DFT results

r2SCAN predicts that the Hf_Zr–La_Zr center in monoclinic zirconium dioxide (defect charge of -1) has a Zr Bader charge (one atom, 3.1 Å from the defect center) of 2.65 e, an O Bader charge (one atom, 3.1 Å from the defect center) of -1.35 e, an O Bader charge (one atom, 3.5 Å from the defect center) of -1.29 e, an O Bader charge (one atom, 3.9 Å from the defect center) of -1.31 e, an O Bader charge (one atom, 4.0 Å from the defect center) of -1.36 e and a Bader charge of one O atom 4.1 Å from the defect center (lower value of the 2 types at that distance) of -1.35 e.